MgS3Si in Cc
functional: DFT (PBEsol)
theoretical density: 2.227 g/cc
nearest-neighbor distance averaged over all atoms: 2.160 Å
a: 6.236 Å
b-axis lattice constant: 11.78 Å
c lattice constant: 6.070 Å
conventional-cell β: 96.46 deg

Br3Cl3Cs2Sn in R3m, 1:1 superlattice
functional: DFT (r2SCAN)
theoretical density: 3.908 g/cc
nearest-neighbor distance averaged over all atoms: 2.809 Å
a: 7.618 Å
c lattice constant: 18.53 Å
⟨dNN⟩ for Cl: 2.458 Å
⟨dNN⟩ for Br: 2.625 Å

CoCuGe2Ni in Pm, 2:2 superlattice
functional: DFT (PBE)
theoretical density: 8.251 g/cc
nearest-neighbor distance averaged over all atoms: 2.433 Å
a: 5.017 Å
b-axis lattice constant: 3.872 Å
c lattice constant: 6.763 Å
conventional-cell β: 90.69 deg

CuPd in P4/nmm, 2:2 superlattice
functional: DFT (PBE)
theoretical density: 10.31 g/cc
nearest-neighbor distance averaged over all atoms: 2.578 Å
a: 2.761 Å
c lattice constant: 7.176 Å
mean separation ⟨d⟩ between palladium and its 12 closest neighbors: 2.741 Å
mean separation ⟨d⟩ between copper and its 12 closest neighbors: 2.639 Å

CdHg4S2Te4Zn in P3m1, 2:2 superlattice
functional: DFT (PBE)
theoretical density: 6.717 g/cc
nearest-neighbor distance averaged over all atoms: 2.704 Å
a: 4.483 Å
c lattice constant: 44.16 Å
mean separation ⟨d⟩ between cadmium and its 4 closest neighbors: 2.721 Å
mean separation ⟨d⟩ between zinc and its 4 closest neighbors: 2.647 Å

HfKLaO6Sn in P4/mmm, 2:2 superlattice
functional: DFT (PBEsol)
theoretical density: 7.031 g/cc
nearest-neighbor distance averaged over all atoms: 2.188 Å
a: 4.061 Å
c lattice constant: 16.36 Å
mean separation ⟨d⟩ between tin and its 6 closest neighbors: 2.047 Å
mean separation ⟨d⟩ between hafnium and its 6 closest neighbors: 2.052 Å

Cd2Zn2Se2TeS in P3m1, 1 + 1 superlattice
functional: DFT (PBEsol)
theoretical density: 5.447 g/cc
nearest-neighbor distance averaged over all atoms: 2.489 Å
a: 4.157 Å
c lattice constant: 13.71 Å
mean separation ⟨d⟩ between tellurium and its 4 closest neighbors: 2.632 Å
mean separation ⟨d⟩ between sulfur and its 4 closest neighbors: 2.483 Å

BiO6Sc2Y in P-3m1, 1:1 superlattice
functional: DFT (PBE)
theoretical density: 5.591 g/cc
nearest-neighbor distance averaged over all atoms: 2.132 Å
a: 3.615 Å
c lattice constant: 12.70 Å
mean separation ⟨d⟩ between yttrium and its 6 closest neighbors: 2.312 Å
mean separation ⟨d⟩ between bismuth and its 6 closest neighbors: 2.404 Å

tungsten sulfide selenide in R3m, 1:1 superlattice
functional: PBE+D3(BJ)
theoretical density: 8.821 g/cc
nearest-neighbor distance averaged over all atoms: 2.452 Å
a: 3.220 Å
c lattice constant: 18.55 Å
mean separation ⟨d⟩ between sulfur and its 3 closest neighbors: 2.412 Å
mean separation ⟨d⟩ between selenium and its 3 closest neighbors: 2.533 Å

NbS3Se2Ta2Te3W in P3m1, 2:2 superlattice
functional: rVV10
theoretical density: 7.587 g/cc
nearest-neighbor distance averaged over all atoms: 2.618 Å
a: 3.494 Å
c lattice constant: 52.80 Å
mean separation ⟨d⟩ between tungsten and its 6 closest neighbors: 2.595 Å
mean separation ⟨d⟩ between niobium and its 6 closest neighbors: 2.627 Å

elemental ruthenium
functional: DFT (PBEsol)
theoretical density: 12.61 g/cc
nearest-neighbor distance averaged over all atoms: 2.630 Å
a: 2.692 Å
c lattice constant: 4.243 Å
mean separation ⟨d⟩ between ruthenium and its 12 closest neighbors: 2.661 Å
lab value: density 12.3 g/cm³ (hcp, 300 K), a = 2.71, c = 4.28 Å (hexagonal)

MoWS3Se in P3m1, 1 + 1 superlattice
functional: PBE+D3(BJ)
theoretical density: 7.026 g/cc
nearest-neighbor distance averaged over all atoms: 2.425 Å
a: 3.181 Å
c lattice constant: 12.27 Å
mean separation ⟨d⟩ between molybdenum and its 6 closest neighbors: 2.458 Å
mean separation ⟨d⟩ between tungsten and its 6 closest neighbors: 2.413 Å

wurtzite mercury(II) sulfide
functional: DFT (PBE)
theoretical density: 7.178 g/cc
nearest-neighbor distance averaged over all atoms: 2.592 Å
a: 4.239 Å
c lattice constant: 6.918 Å
mean separation ⟨d⟩ between mercury and its 4 closest neighbors: 2.595 Å
lab value: HgS (phase not stated): density 8.1 g/cm³

ZrTiCr2N4 in P4/mmm, 1 + 1 superlattice
functional: DFT (PBE)
theoretical density: 6.142 g/cc
nearest-neighbor distance averaged over all atoms: 2.088 Å
a: 3.071 Å
c lattice constant: 8.572 Å
mean separation ⟨d⟩ between titanium and its 6 closest neighbors: 2.136 Å
mean separation ⟨d⟩ between zirconium and its 6 closest neighbors: 2.188 Å

S2Se2SnV in P3m1, 2:2 superlattice
functional: PBE+D3(BJ)
theoretical density: 5.147 g/cc
nearest-neighbor distance averaged over all atoms: 2.519 Å
a: 3.555 Å
c lattice constant: 11.54 Å
mean separation ⟨d⟩ between sulfur and its 3 closest neighbors: 2.474 Å
mean separation ⟨d⟩ between selenium and its 3 closest neighbors: 2.610 Å

ordered Sn0.5Ge0.5Se0.5S0.5 in Pm, 1:1 superlattice
functional: DFT (PBE)
theoretical density: 5.156 g/cc
nearest-neighbor distance averaged over all atoms: 2.677 Å
a: 7.023 Å
b-axis lattice constant: 4.033 Å
c lattice constant: 7.258 Å
conventional-cell β: 108.6 deg